DFT results

* orthorhombic AlGaP2 in Pmm2, No. 25: DFT (r2SCAN) average volume per atom 20.4 A^3/atom
* trigonal PdKCsC2 in P3m1, No. 156: DFT (PBEsol) m_e* 0.49 m0